Simulation summary

Within r2SCAN meta-GGA, RaSrCuO3 (space group C2/m) is found to have a cell volume per atom of 16.4 Å³ per atom.
SnV4SiC2 (space group P-6m2, hexagonal) was studied in r2SCAN meta-GGA, where its cell volume per atom equals 12.3 Å³ per atom.
Within r2SCAN+rVV10, C15H20O3 (space group P-1, triclinic) is found to have a cell volume per atom of 7.9 Å³ per atom.
NaSr2OsO6 (space group P-1) was studied in r2SCAN meta-GGA, where its cell volume per atom equals 13.3 Å³ per atom.